La12PdBi6Se5 (C2/m)
functional: r2SCAN+rVV10
bulk modulus: 61 GPa

BaPdSe2 (Cmcm, no. 63), (110)-oriented surface
functional: r²SCAN
surface energy γ: 0.35 J/m^2

Nb2Al2GeSi (Pmma, no. 51), (001)-oriented surface, slab: large
functional: RPBE
Ead of O using RPBE: 0.20 eV

Sc2CuSi (P21/m, no. 11)
functional: r2SCAN+rVV10
cell volume per atom: 17.9 A^3/atom